{"compound": "amorphous HfO2 on amorphous Al2O3", "system": "Hf atom (bonded to 6 O at 2.04 to 2.24 Å; 2.3 Å from the defect's centre; 3.7 Å into the amorphous HfO2 from the interface) at an O vacancy (charge +1; spin moment 1 μB; 4.1 Å into the amorphous HfO2 from the interface) in a stack", "method": "PBEsol ΔSCF on HSE06 geometries", "remark": "atoms' shifts narrowly missed their lab check; one small model of the interface; the mean of any spin-split line; includes a wider rearrangement of the stack; includes a move of the unpaired electrons, which photoemission may not show; the frozen core made Hf's shifts 21% too large in test molecules", "ΔEB(Hf 4f) referenced to the average line position inside the a-HfO₂ layer without the defect [eV]": -0.43}
{"compound": "Mg in place of Ti at the 180° domain wall on (100) in tetragonal PbTiO3", "system": "with a and b clamped to SrTiO3, charge -2, defect at (0.5, 0.5, 0.5) of the non-polar parent's cell, one defect per 65 Å² of wall, wall moving held flat", "method": "r2SCAN+rVV10", "remark": "not checked against measurements", "Eb of the pristine domain wall (same wall area) [eV]": 0.317}
{"compound": "Ir", "space_group": "Fm-3m", "system": "under a constant hydrostatic pressure of 8 GPa, in tension along [111], other stresses relaxed, stress and strain counted from the hydrostatic state", "method": "r²SCAN", "remark": "past the first instability in r2SCAN", "volume change at 10% tensile strain [%]": 6.6, "volume change at 12.5% tensile strain [%]": 8.3, "volume change at 15% tensile strain [%]": 9.8, "volume change at 17.5% tensile strain [%]": 11.5, "volume change at 20% tensile strain [%]": 13.2, "volume change at 22.5% tensile strain [%]": 14.8}
{"compound": "tetragonal perovskite barium titanium oxide", "system": "substitutional La on the Ti site (La_{Ti}), with the pure elements as reservoirs", "method": "HSE06", "remark": "the perfect host is probably unstable at 0 K; a hybrid suits this metal reservoir poorly; not checked against measurements", "formation energy with the Fermi level at midgap [eV]": 2.50, "favoured charge state with the Fermi energy at the middle of the band gap [e]": -1, "charge-state 0 formation energy (EF at the VB maximum) [eV]": 3.83, "charge-state -1 formation energy (EF at the VB maximum) [eV]": 4.18}